Q: What does DFT-LDA give for a bilayer of α-In2Se3-type Ga2Te3 (fourfold side down) on α-In2Se3-type Ga2Te3 (fourfold side up) sliding from AcBbA BcCaB to AcBbA CaAbC stacking (sites lettered from the bottom, anions in capitals) (remark: not checked against measurements; rough, as the gap is nearly or fully closed; a layer's own planes slip at some shifts, so it may keep its form only by symmetry)?
A: The change in the electrostatic potential jump, upper minus lower vacuum is -11.4 mV and the switchable out-of-plane polarization P_2D (half the absolute change in dipole per area) is 0.051 pC/m.